DFT results

wurtzite-structure GaN with 50% of its cation sites occupied by Sc, (0001) thin film under 0% biaxial strain, one quasirandom Ga24Sc24N48 supercell by r2SCAN+rVV10 => mean in-plane Born effective charge of Ga (plane normal to c) 2.77 e, mean c-axis Born effective charge of Ga 2.86 e, mean in-plane Born effective charge of Sc (plane normal to c) 3.06 e, mean c-axis Born effective charge of Sc 3.33 e, mean in-plane Born effective charge of N (plane normal to c) -2.91 e, mean c-axis Born effective charge of N -3.09 e